Simulation summary

| compound | symmetry | functional | result |
|---|---|---|---|
| CoAcO3 | Pm-3m | r²SCAN | density 9.35 g/cm³; cohesive energy 5.90 eV/atom; states at Fermi level 0.057 per eV per atom |
| CoPd2Se4 | C2/m | r²SCAN | density 7.61 g/cm³; energy above competing phases 95 meV/atom; cohesive energy 3.56 eV/atom; states at Fermi level 0.43 per eV per atom |
| Na3ScO2N6 | C2/m | r²SCAN | density 2.63 g/cm³; energy above competing phases 36 meV/atom; cohesive energy 4.56 eV/atom |
| Pb2InI5 | I4/mcm | r2SCAN+rVV10 | density 6.53 g/cm³; energy above competing phases 16 meV/atom; cohesive energy 2.68 eV/atom |
| V3Ta2Si | P6_3/mmc | r²SCAN | density 10.32 g/cm³; energy above competing phases 7 meV/atom; cohesive energy 6.14 eV/atom; states at Fermi level 0.90 per eV per atom |
| Au2Rb2CsBr | Cmcm | r2SCAN+rVV10 | density 5.72 g/cm³; cohesive energy 2.74 eV/atom |
| RhCoBa2O6 | Fm-3m | r2SCAN+U | density 6.80 g/cm³; energy above competing phases 24 meV/atom; states at Fermi level 0.04 per eV per atom |
| MnTlP3O9 | Pnma | r²SCAN | density 3.88 g/cm³; energy above competing phases -10 meV/atom; cohesive energy 5.14 eV/atom |